| Formula | Case | Method | Remark | Result |
|---|---|---|---|---|
| polar orthorhombic HfO2 (space group Pca2_1) with 6.25% of the cations replaced by La and 6.25% by Nb | stress-free, single Hf28La2Nb2O64 special quasirandom structure, collective polarization reversal through the nonpolar tetragonal intermediate | DFT-LDA | the same calculation in r2SCAN+rVV10 missed its lab check; the tetragonal structure is distorted; real films switch at far lower fields | ideal coercive field from the steepest point of the switching energy profile, forward 13.5 MV/cm; intrinsic coercive field from max. dE/dP along the path, backward switching 14.8 MV/cm |
| gas-phase reaction SiF3(NHEt) → SiF3 + NHEt | - | a collision-limit estimate on r²SCAN-D4//PBE0-D3(BJ) | not checked against measurements | log10 of the upper limit to the high-pressure-limit rate constant (s⁻¹) at 200 °C -29.2; log10 of the upper limit to the high-pressure-limit rate constant (s⁻¹) at 300 °C -20.7; log10 of the upper limit to the high-pressure-limit rate constant (s⁻¹) at 400 °C -14.8 |